Computed values

We ran RPBE//rev-vdW-DF2 on (CH₃)₂NNH₂* → N(CH₃)₂* + NH₂* on molybdenum(110) with a preadsorbed acac layer of 2.3 acac per nm² (1.75 nm² cell, acac: acetylacetonate) (remark: the layer has a lower arrangement that the search missed; the reactant is unbound in this method, so this means little) and found that its reaction barrier measured from the adsorbed reactant is 0.46 eV.

When the reaction Ta(CH3O)3(NH2)* → Ta(CH3O)2(NH2)* + CH3O* on N-terminated ε-TaN(10-11) is calculated with r²SCAN+rVV10//rev-vdW-DF2 (remark: this method puts whole depositions too far uphill), the reaction energy for separately adsorbed reactants and products is -0.25 eV.

When Li on Ga's site in zinc-blende GaP (space group F-43m) (charge -1, spin 1/2, about C3v symmetry, nucleus: Ga with 4 P at 2.34 to 2.38 Å, 2.34 Å from the atom with the most spin, mean of 3 alike) is calculated with PBEsol on HSE06 geometries (remark: the isotropic part lacks core polarization), the Fermi contact term for ⁶⁹Ga is -24.0 MHz and the axial hyperfine coupling constant b of ⁶⁹Ga (with A∥ = a + 2b) is 2.04 MHz.

We ran LDA on r²SCAN+rVV10 geometries on a polar Pca2_1 Hf₀.₅Zr₀.₅O₂(001) slab between the (110) faces of two copper electrodes shorted together (8 cation layers thick, ordered alloy, fcc Cu strained to match the film, abrupt interfaces, single domain, polarization relative to cubic fluorite) (remark: the same calculation in HSE06 missed its lab check) and found that its n-type Schottky barrier with polarisation pointing towards the interface is 1.92 eV and its hole Schottky barrier height with polarization pointing toward the interface is 2.06 eV.

When the etch step CH3Cl(g) → CH3 (on 3 Ti) + Cl (on 3 Ti) (CH3Cl breaking its C-Cl bond) on bare Ti-terminated TiN(111) (periodic surface cell, 0.93 nm² in area) is calculated with rev-vdW-DF2//r²SCAN+rVV10 (remark: not checked against measurements; its electronic state is in doubt; r2SCAN+rVV10's magnetism here may be an artefact), the ΔE_ads before reaction (negative if bound) is -0.67 eV and the energy of the product relative to the separated reactants is -4.61 eV.

We ran HSE06 on a C dangling-bond centre (C adatom, hollow site, three Si neighbours) near the SiO₂ interface of polar-face 4H-SiC, model 4 (0.5 Å into the amorphous SiO2 from interface 1, the Si face, (0001), of 4H-SiC against SiO2, total charge 0, reaction: C• + H2 → C-H + H) (remark: one path at one site in one model; this method missed its lab check) and found that its reaction energy for infinitely separated reactants and products is -0.12 eV.

We ran r²SCAN ΔSCF on r²SCAN+rVV10 geometries on a C atom (bonded to 3 H, and to Al of the surface) of intact adsorbed InMe3 on (0001)-oriented AlN with three-quarters of a monolayer of fluorine atoms, referenced to the topmost aluminum layer (surface concentration Γ = 1.00 nm⁻²) (remark: its lab check passed, but had no case like this; the slab has an unscreened polarization field; partly dissociated, with a bond stretched by over 18%; the slab's own field lowers the top's lines by roughly 0.55 eV against the substrate's; at best metastable, as a reacted form is lower; a bond of the surface opens) and found that its binding energy Eb of the carbon 1s level with respect to the vacuum level of the surface without adsorbates (calibrated to one measured line) is 289.39 eV.

We ran r²SCAN+rVV10 on the reaction Ca-O + H2 → Ca-H + H-O of one molecule with one Ca-O bond in amorphous CaMgSi2O6 (at one 2.36 Å bond picked as typical, with the attacked Ca bonded to 6 O, and the leaving O to 1 Si, 1 Mg and 1 Ca at angles of 104° and 129° to the bond) (remark: this method missed its lab check on reaction energies; a learned potential made the glass; other bonds change too; the search is unsure in glasses with a metal; the attacked bond doesn't fully break) and found that its energy of reaction from the separated gas molecule and glass, negative when energetically favored is 2.28 eV.

When the reaction Ta-N-H* + TaCl5 → Ta-N-TaCl4* + HCl (next cycle's ligand exchange; following N-H* + TaCl5 → N-TaCl4* + HCl and then N-TaCl4* + NH3 → N-TaCl3(NH2)* + HCl and then N-TaCl3(NH2)* + NH3 → N-TaCl2(NH2)2* + HCl and then N-TaCl2(NH2)2* + NH3 → N-TaCl(NH2)3* + HCl and then N-TaCl(NH2)3* + NH3 → N-Ta(NH2)4* + HCl; the grafted Ta is bonded to one NH of the surface) on β-Si₃N₄(0001) with NH₂ at 6.0 × 10¹⁴ cm⁻² and NH at 6.0 × 10¹⁴ cm⁻² (simulation box cross-sectional area: 1.50 nm2) is calculated with r²SCAN+rVV10, the final-state Ta–N bond length (new bond) is 1.93 Å.

When a Hf atom (bonded to 6 O at 2.05 to 2.18 Å and 1 H at 2.21 Å; bonded to the added H; 2.8 Å into the monoclinic HfO2(010) from the electrode's outer plane) at H on O's site (1.8 Å into the monoclinic HfO2(010) from the electrode's outer plane) in a stack of W(110)/m-HfO₂(010)/W(110) stack with 5.6 extra O atoms per nm² is calculated with LAK ΔSCF on r²SCAN geometries (remark: atoms' shifts narrowly missed their lab check; one small model of the interface; includes a wider rearrangement of the stack; a final state screened by an electron from the metal, up to 1 eV under the poorly screened one; the oxide's binding energies are probably too high), the Hf 4f XPS binding energy difference (solid vs. Fermi level minus gas-phase HfF₄ vs. vacuum level) is -8.94 eV.

When a Mg atom (in C5H5Mg; bonded to 5 C, and to 3 O of the surface) of the adsorbed product of the step O-H* + MgCp2 → O-Mg(C5H5)* + CpH on hydroxylated (001) surface of monoclinic HfO₂ with 7.6 bridging OH groups per nm² (surface concentration Γ = 0.95 nm⁻²) is calculated with HSE06 ΔSCF on r²SCAN+rVV10 geometries (remark: not checked against measurements; the product may have lower forms), the Mg 2p3/2 XPS shift relative to Mg bonded to 10 C in magnesocene vapor is -1.62 eV.

When a single Co atom adsorbed at a close-packed step of Ir(100) is calculated with transition-state theory on r²SCAN+rVV10 (remark: this method missed its lab check on barriers), the k_hop,down per path (T = 25 °C) is 6.4e-08 s⁻¹, the k_hop,down per path (T = 100 °C) is 0.00062 s⁻¹, the k_hop,down per path (T = 250 °C) is 22 s⁻¹ and the k_hop,down per path (T = 400 °C) is 7200 s⁻¹.

We ran RPBE on r²SCAN+rVV10 geometries on (0001)-oriented wurtzite Ga₀.₆₇Sc₀.₃₃N between short-circuited aluminum-terminated RuAl(001) electrodes (8-cation-layer monodomain film, minority cations ordered in zigzag chains, sharp interfaces, CsCl-structure RuAl electrodes strained to the film lattice) (remark: the same calculation in HSE06 missed its lab check) and found that its EC − EF at the interface that the polarisation points away from is 1.10 eV, its n-type Schottky barrier with polarisation pointing towards the interface is 0.89 eV, its Φp (P pointing away from the interface) is 2.08 eV and its hole Schottky barrier height with polarization pointing toward the interface is 2.29 eV.

When gaseous AsOCl (name: chlorooxoarsenic) is calculated with binary-encounter-Bethe (BEB) theory on G0W0 levels//ωB97X-D3(BJ) (remark: not checked against measurements), the electron-impact ionization rate constant (Maxwellian EEDF, Te = 2 eV) is 1.4e-16 m³/s, the electron-impact ionization rate constant (Maxwellian EEDF, Te = 3 eV) is 1.4e-15 m³/s, the electron-impact ionization rate constant (Maxwellian EEDF, Te = 5 eV) is 1e-14 m³/s and the electron-impact ionization rate constant (Maxwellian EEDF, Te = 10 eV) is 5.6e-14 m³/s.

We ran r²SCAN+rVV10 on the reaction O-H* + O-As(NMe2)2* → (O)2As(NMe2)* + HNMe2 (later ligand exchange; following O-H* + As(NMe2)3 → O-As(NMe2)2* + HNMe2; the grafted As is bonded to one O of the surface) on non-crystalline SiO₂ bearing 4.1 surface OH groups per nm² (simulation box cross-sectional area: 1.45 nm2) (remark: one patch of a glass that a learned potential made; the saddle covers only part of the step; charges from the smooth valence density) and found that its effective Bader charge at the TS geometry of the O atom taking part in the reaction is -1.46 e, its effective Bader charge at the TS geometry of the H atom taking part in the reaction is 0.46 e, its effective Bader charge at the TS geometry of the As atom taking part in the reaction is 1.65 e and its effective Bader charge at the TS geometry of the N atom taking part in the reaction is -1.14 e.

We ran optB88-vdW//rev-vdW-DF2 on Rh(EtCp)(cod) adsorbed on Rh(100) (cod: 1,5-cyclooctadiene) (remark: the same calculation in rev-vdW-DF2 missed its lab check on binding energies; an adsorbed state has a lower form, perhaps behind a barrier) and found that its adsorption free energy in the harmonic approximation at 200 °C and 10 Pa is -0.68 eV, its adsorption free energy in the harmonic approximation at 300 °C and 10 Pa is -0.40 eV and its adsorption free energy in the harmonic approximation at 400 °C and 10 Pa is -0.12 eV.

When diffusion of Zn along the (101̄1)[12̄10] symmetric tilt GB in hcp Ru is calculated with PBEsol (remark: the same calculation in r2SCAN missed its lab check), the relative energy of substitutional Zn, referenced to the most stable Zn state there is 0.00 eV and the excess energy of the Zn_Ru–V_Ru defect complex over the most favorable Zn state there is 2.08 eV.

When Sr on Zr's site next to a vacancy of O in monoclinic ZrO2 (space group P21/c) (charge +1, spin 1/2, on the O site with 3 Zr at a mean 2.09 Å, about C1 symmetry, nucleus: Zr with 7 O at 2.04 to 2.19 Å, 2.17 Å from the atom with the most spin) is calculated with r²SCAN on HSE06 geometries (remark: this charge is never the stable one; the isotropic part is numerically unsure by about 3 MHz; the isotropic part lacks core polarization; in a test radical the isotropic part was over 25% off the all-electron value), the ⁹¹Zr Fermi contact term A_iso is 12.0 MHz.

We ran HSE06 on F on O's site next to Hf on Al's site in alpha-Al2O3 (space group R-3c) (in its lowest form at each charge) (remark: the supercell may bias an open shell's anisotropy; its two charges lie on unlike sites or axes; a charge isn't stable at this strain; not checked against measurements) and found that its ε(+1/0) − E_VBM at -2% biaxial (001) strain is 6.820 eV.

When a hydrogen interstitial paired with a boron vacancy in cubic BN (charge -1, spin 1/2, about Cs symmetry, nucleus: N with 4 B at 1.56 to 1.58 Å, 2.43 Å from the atom with the most spin, mean of 2 alike) is calculated with HSE06, the isotropic ¹⁴N hfcc is 7.91 MHz, the ¹⁴N anisotropic hyperfine constant b (A∥ = a + 2b) is 2.81 MHz, the ¹⁴N nuclear quadrupole coupling constant is 0.21 MHz, the asymmetry parameter η is 0.04, the site spin magnetisation (Voronoi-cell integration) is 0.044 electrons and the PAW-sphere s spin population of the atom is 0.003 electrons.

We ran HSE06 ΔSCF on r²SCAN geometries on an O atom (of a hydroxyl; neighbours Ga at 1.96 Å (which has 5 O), Ga at 1.97 Å (5 O); H at 0.974 Å; 0.97 Å from the defect) at interstitial H (charge -1; as a hydroxyl; nearest metals Ga at 2.4 Å, Ga at 2.5 Å, Ga at 2.5 Å, Ga at 2.7 Å and Ga at 2.9 Å) in a-GaZnO (Ga:Zn = 5:1) (remark: a learned potential made the glass; metals trap two of the electrons; includes a lasting rearrangement of the glass; without the cell's charged background, about 0.2 eV higher per unit of positive charge) and found that its ΔEB(O 1s) with respect to the pristine-film O average is 0.96 eV.

We ran RPBE//rev-vdW-DF2 on SiH₃N(CH₃)₂ adsorbed at Co/Si-terminated CoSi(100) with 0.6 nm⁻² of pre-adsorbed iPr-dad (1.56 nm² cell, iPr-dad: 1,4-diisopropyl-1,4-diazabutadiene) (remark: the same calculation in rev-vdW-DF2 missed its lab check on clean surfaces; it may split as it lands) and found that its Ead (negative = bound) is -0.45 eV.

We ran HISS + transition-state theory with r²SCAN prefactors on H interstitial in an amorphous In-Ga mixed oxide (In:Ga = 1:1 by moles of metal) (number of atoms: 180, sample index: 7) (remark: a learned potential made the glass; the activation energy is too high, to judge by measurements) and found that its log10 D0 (cm²/s), q = +1, 100–400 °C is -1.1.

We ran rev-vdW-DF2 on I adlayer on θ-CuAl₂(101) (Al/Cu termination) (slab area 1.41 × 10⁻¹⁴ cm² per cell) (remark: the surface itself rearranges) and found that its Φ(θ = 5.7 nm⁻²) is 4.68 eV, its average Bader charge per adsorbate at a coverage of 5.7 nm⁻² is -0.56 e, its Φ(θ = 7.1 nm⁻²) is 4.86 eV and its average Bader charge per adsorbate at a coverage of 7.1 nm⁻² is -0.55 e.